DFT results

| Formula | Theory | Formation energy from the elements [eV atom⁻¹] | measured |
|---|---|---|---|
| bonattite (CuSO₄·3H₂O) | DFT-r2SCAN | -1.14 | formation enthalpy = -1.1638 eV/atom (bonattite, 298 K) |